An O vacancy (charge +1; the missing O was bonded to 3 In and 1 Ga; nearest metals Ga at 2.2 Å, In at 2.3 Å, In at 2.4 Å, In at 2.8 Å and In at 3.0 Å) in low-density a-InGaZnO4 model with ρ = 5.53 g·cm⁻³ was studied in r2SCAN meta-GGA (remark: not checked against measurements; a learned potential made the glass; this form is never the stable one in HSE06), where its standard deviation of the whole ESR pattern from In, Ga and H hyperfine splittings equals 530.8 mT, its standard deviation of the whole ESR pattern from In, Ga and H hyperfine splittings (without the nucleus that adds most) equals 4.6 mT and its participation ratio of the spin (as a share of a cell of about 170 atoms) equals 0.033.